Simulation summary

* rearranged form of amorphous Si3N4 with NH2 and NH, one impact of a neutral 25 eV O atom, incident along the normal, on a line that passes 1.12 Å from N 4.2 Å below the top and 0.41 Å from Si 5.2 Å below the top, slab at 0 K: r2SCAN+rVV10 on r2SCAN geometries (remark: not checked against measurements; one trajectory, not a mean; a learned potential made the glass) residual energy change of the relaxed slab with the O and everything it emitted, at rest, versus the pristine slab and the isolated projectile -1.69 eV
* germanium vacancy close to the interface between SiO2 and Si0.5Ge0.5(001) strained to the Si lattice constant, 6.4 Å into the Si0.5Ge0.5 from interface 1, at a site bonded to 2 Ge + 2 Si: HSE06 (remark: one site in one model; this method missed its lab check) a_iso (29Si, atom with the most spin, q = -1) -436.2 MHz
* a-Y2Si2O7, reaction Y-O + NH3 → Y-NH2 + H-O of one molecule with one Y-O bond, at one 2.3 Å bond picked as typical, with the attacked Y bonded to 7 O, and the leaving O to 4 Y at angles of 98°, 105° and 125° to the bond: r2SCAN+rVV10 (remark: not checked against measurements; a learned potential made the glass; other bonds change too; the search is unsure in glasses with a metal) E(pre-reaction complex) − E(empty glass) − E(free molecule) -0.38 eV
* amorphous indium gallium oxide with an atomic In:Ga ratio of 1:5, Ga atom (bonded to 4 O; 3.22 Å from the defect) at an O vacancy (charge +2; the missing O was bonded to 1 In and 2 Ga; nearest metals Ga at 1.7 Å, Ga at 2.3 Å, In at 2.5 Å, Ga at 3.0 Å and Ga at 3.2 Å): HSE06 on r2SCAN geometries (remark: such values missed their lab check; a learned potential made the glass) C_Q (e²qQ/h) of ⁷¹Ga -20.7 MHz